Calculated properties

According to r²SCAN+rVV10, LaBi3Se6 (P21/m) has a ΔE_f of -0.9 eV atom⁻¹.
At the DFT (r2SCAN) level, tetragonal Ag1 Ni2 Sc5 (I4/mcm, #140) shows a ΔE_f of -0.3 eV atom⁻¹.
At the DFT (r2SCAN) level, trigonal K2 O3 S1 (P-3m1, #164) shows a ΔE_f of -1.9 eV atom⁻¹. When it is measured, the formation enthalpy is -1119 kJ/mol.
According to DFT (r2SCAN), tetragonal As4 La2 Ni1 Rh3 (P-4m2, #115) has a ΔE_f of -1.0 eV atom⁻¹.